First-principles data

DFT-PBEsol run on CsCl-type NiAl bicrystal with Zn-for-Ni substitution at its Σ5 (310)[001] symmetric tilt boundary, 1.29 solute atoms/nm² (remark: not checked against measurements) finished: most-stable-site segregation energy, bulk NiAl same-site reference, negative when bound = -0.63 eV